DFT results

Compound & Space group & System & Theory & Remark & E_f [eV/atom] \\
\hline
cubic perovskite SrNbO3 & Pm-3m, no. 221 & - & TPSS & doubtful: it includes the strain energy of another functional's geometry & -2.90 \\
AgAlSe2 & Pmn21 & - & SCAN+rVV10 & doubtful: it includes the strain energy of another functional's geometry & -0.58 \\
ordered ScHf0.5Zr0.5N2 & P4/mmm, no. 123 & 1 + 1 superlattice & DFT (PBEsol) & - & -2.10 \\
AgCuAuI4 & I-4, no. 82 & - & PBEsol+D3(BJ) & doubtful: it includes the strain energy of another functional's geometry & -0.32 \\
Ti2ZnN & R-3m, no. 166 & - & WC & doubtful: it includes the strain energy of another functional's geometry & -1.24 \\
VWNi8 & Pmmm, no. 47 & 1 + 1 superlattice & r²SCAN-L & doubtful: it includes the strain energy of another functional's geometry & -0.04 \\
Cr4BC & P4/mbm, no. 127 & 2 + 2 superlattice & r2SCAN meta-GGA & - & -0.02 \\
CaNiPdGeSi & P4/nmm, no. 129 & 1 + 1 superlattice & r2SCAN meta-GGA & - & -0.67 \\